First-principles data

Crystal	Symmetry	Case	Functional	Remark	Result
As$_2$In$_6$NPSb$_2$	Cm	+2.4% (001) biaxial strain, out-of-plane dimension fixed	r2SCAN meta-GGA	-	avg. NN distance r$_{NN}$ 2.546 Å; minimum first-shell distance around Sb 2.775 Å; longest Sb–neighbour distance in the first coordination sphere 2.978 Å
Mg3MnO4	Pmmm	-1.6% biaxial strain in the (010) plane	DFT (PBEsol)	-	computed band gap 1.43 eV
S$_4$SnZn$_3$	Pm$\bar{3}$m	-	HSE06 hybrid DFT	-	computed band gap 0.00 eV
CoFeGa$_2$Hf$_2$Ir$_2$	P$\bar{4}$m2	-	HSE06 hybrid DFT	-	C13 150.5 GPa; C33 303.3 GPa; C44 120.1 GPa; largest atomic spin magnetic moment 1.632 μB; VRH Poisson's ratio 0.287; aggregate compressional wave velocity V$_P$ 4.899 km s⁻¹
CdMgNSc	R3m	-	DFT-LDA	doubtful: it includes the strain energy of another functional's geometry	total energy with respect to the P2/m-ordered phase -191.9 meV atom⁻¹
Cl$_4$KTl	I4$_1$/a	biaxially strained by +4.5% in the (100) plane	GLLB-SC	-	computed minimum direct band gap 4.635 eV
AgAuCs$_2$P$_2$Rb$_2$	C2	[010]–[100] shear strain: +3.6%	DFT (PBEsol)	doubtful	electron band mass 0.43 m_0
C$_3$Ta$_2$W$_2$	C2/m	-	HSE03	-	computed band gap 0.00 eV
K2AgAuTe2	P-6m2	-	MACE-MPA-0 (machine-learned potential)	-	volume 33.4 Å3/atom
AgLiSc$_2$Se$_4$	I$\bar{4}$	-	DFT (PBEsol)	-	electron band mass 1.06 m_0
Y6AsP4Bi	C2/m	+1.6% uniaxial strain along [001]	MACE-MPA-0 (machine-learned potential)	-	volume 24.7 Å3/atom
C$_8$Si$_5$Zr$_3$	P3m1	-	PET-OMAD-S (machine-learned potential)	-	volume 12.5 Å3/atom